* a-In-Ga-O (cation ratio In:Ga = 1:2), O atom (neighbours Ga at 1.83 Å (which has 5 O), Ga at 1.90 Å (5 O), In at 2.23 Å (6 O)), non-defective cell, melt-quench realization 8, spectrum broadened by 1 eV, photon energies calibrated using the experimental ZnO peak: LAK with a full core hole on r²SCAN geometries (remark: such values missed their lab check; a learned potential made the glass) oxygen K-edge photoabsorption onset (defined by σ reaching 0.25 Mb) 532.56 eV, spectral centroid E_c of the oxygen K-edge absorption in the range 528 to 548 eV 538.70 eV, energy position of peak 1 of 3 in the O K-edge X-ray absorption near-edge structure 534.4 eV, O K-edge absorption peak energy (2nd of 3 peaks) 536.4 eV, photon energy at the 3rd of 3 O K-edge absorption maxima 539.3 eV
* a-Ga-Zn-O (cation ratio Ga:Zn = 1:1), O atom (neighbours Ga at 1.87 Å (which has 4 O), Zn at 1.90 Å (3 O), Zn at 1.97 Å (4 O), Zn at 2.15 Å (4 O); 2.75 Å from the defect) at an O vacancy (charge +2; the missing O was bonded to 4 Zn; nearest metals Zn at 2.3 Å, Zn at 2.5 Å, Zn at 2.7 Å, Zn at 2.7 Å and Ga at 3.3 Å), broadening width 1 eV, energies corrected to reproduce the experimental peak in ZnO: LAK with a full core hole on r²SCAN geometries (remark: such values missed their lab check; a learned potential made the glass) oxygen K-edge photoabsorption onset (defined by σ reaching 0.25 Mb) 532.24 eV, spectral centroid E_c of the oxygen K-edge absorption in the range 528 to 548 eV 538.79 eV, energy position of peak 1 of 3 in the O K-edge X-ray absorption near-edge structure 534.0 eV, O K-edge absorption peak energy (2nd of 3 peaks) 541.9 eV, photon energy at the 3rd of 3 O K-edge absorption maxima 544.0 eV